Simulation summary

Q: What does r2SCAN+rVV10 give for the reaction HfCl4 → HfCl3* + Cl* at a full inhibitor layer of butanethiol (bound by BuSH → C4H9S* + H*; 4.4 per nm²), less one molecule per cell, on clean (010) surface of orthorhombic NiSi (Pnma, b < a and b < c) (1.13 nm² cell) (remark: other bonds change too; the reference layer relaxed to a lower form; the slab has a lower form)?
A: The Bader atomic charge of the Hf atom taking part in the reaction, at the transition state is 2.28 e and the Bader atomic charge of the Cl atom taking part in the reaction, at the transition state is -0.61 e.

Task: estimate the DFT (PBEsol) result for magnesium [I4/mmm, #139] (remark: the lattice has imaginary phonons at 295 K in one or more functionals).
Answer: length of lattice vector a 3.600 angstrom and length of lattice vector c 3.4706 angstrom